HSE06 ΔSCF on r²SCAN+rVV10 geometries predicts that a surface Zr atom (bonded to 6 O, and to C of the adsorbate; 1.2 Å below the adsorbate-free surface's top heavy atom) beside intact adsorbed MgCp2 on monoclinic ZrO2(-111) hydroxylated to 4.5 bridged OH groups/nm² (areal coverage of 0.75 per square nanometer) (remark: its lab check passed, but had no case like this; partly dissociated, with a bond stretched by over 18%; its calibration, in a metal, may not carry over; a bond of the surface opens; less sure, as electrons probably drifted into a level that the hole pulls down; less sure for a transition metal in a compound) has a core-level Zr 3d5/2 binding energy (from the vacuum level of the adsorbate-free surface, calibrated to one measured line) of 186.24 eV.